Ba2SnAl in No. 8
functional: MVS
density of states within about 0.4 eV of the Fermi level: 0.630 states/eV per atom